Calculated properties

Formula & Theory & Valence band discontinuity ΔEv (positive if higher in the film) [eV] & Conduction band discontinuity ΔEc (positive if higher in the film) [eV] \\
\hline
Fd-3m ZnGa2O4(111) on 6H SiC(0001)B & r2SCAN+rVV10 with HSE06 band edges & -3.91 & -2.41 \\
P-4m2 Si3Ge(112) [diamond structure (110)] on F-43m CdSe(110) & r2SCAN+rVV10 with HSE06 band edges & 1.70 & 1.14 \\
Na3P(0001) (P63/mmc) with a Nb2O5(100) (C2/c) overlayer & r2SCAN+rVV10 with HSE06 band edges & -3.89 & -0.943 \\
AuBr(001) (P42/ncm) with a GaSb(110) (F-43m) overlayer & r2SCAN+rVV10 with HSE06 band edges & 1.37 & -0.514 \\